Computed values

* LaTaIr2Al [I-4m2]: r²SCAN occupation n_5d per Ir atom 8.0, occupied Ir 5d band center relative to the Fermi level -3.33 eV, occupation n_3p per Al atom 2.2, occupied Al 3p band center relative to the Fermi level -3.57 eV
* LaIrAl11 [C2/m, monoclinic]: r²SCAN occupation n_3p per Al atom 2.1, occupied Al 3p band center relative to the Fermi level -4.35 eV
* Bi3O2S3 [I4/mmm, tetragonal]: r²SCAN+rVV10 occupation n_6s per Bi atom 1.9, occupied Bi 6s band centre relative to the VBM -9.93 eV, occupation n_6p per Bi atom 1.6, occupied Bi 6p band centre relative to the VBM -4.38 eV, occupation n_2p per O atom 4.9, occupied O 2p band centre relative to the VBM -3.91 eV
* TiTa2AlC2 [P6_3/mmc, hexagonal]: r²SCAN occupation n_2p per C atom 3.3, occupied C 2p band center relative to the Fermi level -4.36 eV
* LaSc2Cu6 [P6/mmm, hexagonal]: r²SCAN occupation n_3d per Cu atom 9.7, occupied Cu 3d band center relative to the Fermi level -3.22 eV
* BaLaAu2 [P2_1/m, monoclinic]: r²SCAN occupation n_5p per Ba atom 5.9, occupied Ba 5p band center relative to the Fermi level -14.05 eV, occupation n_5d per La atom 2.4, occupied La 5d band center relative to the Fermi level -2.16 eV, occupation n_4f per La atom 0.1, occupied La 4f band center relative to the Fermi level -2.40 eV
* Li4GeSiO6 [C2]: r²SCAN occupation n_2p per O atom 5.2, occupied O 2p band centre relative to the VBM -2.27 eV
* Y2Zr [I4/mmm, tetragonal]: r²SCAN occupation n_4d per Y atom 2.1, occupied Y 4d band center relative to the Fermi level -1.13 eV, occupation n_4d per Zr atom 3.0, occupied Zr 4d band center relative to the Fermi level -1.09 eV
* Ba3Zn4Ga2 [C2/m, monoclinic]: r²SCAN occupation n_5p per Ba atom 6.0, occupied Ba 5p band center relative to the Fermi level -13.86 eV, occupation n_3d per Zn atom 10, occupied Zn 3d band center relative to the Fermi level -7.29 eV, occupation n_4s per Ga atom 1.7, occupied Ga 4s band center relative to the Fermi level -5.82 eV
* CeAgAsO [P4/nmm]: r²SCAN occupation n_4s per As atom 1.6, occupied As 4s band center relative to the Fermi level -10.98 eV, occupation n_4p per As atom 3.9, occupied As 4p band center relative to the Fermi level -2.62 eV, occupation n_2p per O atom 4.6, occupied O 2p band center relative to the Fermi level -4.79 eV
* C11H10CuN4O5 [P-1, triclinic]: r²SCAN+rVV10 occupation n_3d per Cu atom 9.3, occupied Cu 3d band centre relative to the VBM -1.94 eV, occupation n_2p per C atom 2.4, occupied C 2p band centre relative to the VBM -5.57 eV, occupation n_2p per O atom 4.8, occupied O 2p band centre relative to the VBM -3.62 eV
* La4NS3Cl3 [P6_3mc, hexagonal]: r²SCAN occupation n_3p per S atom 4.7, occupied S 3p band centre relative to the VBM -1.26 eV, occupation n_3p per Cl atom 5.4, occupied Cl 3p band centre relative to the VBM -3.48 eV
* ZnNiCrO(PO4)2 [Pnma, orthorhombic]: r²SCAN+U occupation n_3p per P atom 1.0, occupied P 3p band centre relative to the VBM -6.13 eV, occupation n_2p per O atom 5.0, occupied O 2p band centre relative to the VBM -3.89 eV
* Na4Zr2Ge3O12 [R-3c]: r²SCAN occupation n_4d per Zr atom 1.8, occupied Zr 4d band centre relative to the VBM -2.95 eV, occupation n_4s per Ge atom 0.5, occupied Ge 4s band centre relative to the VBM -6.56 eV, occupation n_4p per Ge atom 1.0, occupied Ge 4p band centre relative to the VBM -3.60 eV
* Li3Mn2HfSe6 [C2/m, monoclinic]: r²SCAN occupation n_3d per Mn atom 5.3, occupied Mn 3d band center relative to the Fermi level -3.24 eV, occupation n_5d per Hf atom 2.6, occupation n_4p per Se atom 4.9, occupied Se 4p band center relative to the Fermi level -2.86 eV
* Li3Nd2SmTe6 [C2/m]: r²SCAN+rVV10 occupation n_5d per Nd atom 1.9, occupation n_5d per Sm atom 1.9, occupation n_5s per Te atom 1.7, occupied Te 5s band centre relative to the VBM -10.37 eV, occupation n_5p per Te atom 4.8, occupied Te 5p band centre relative to the VBM -1.95 eV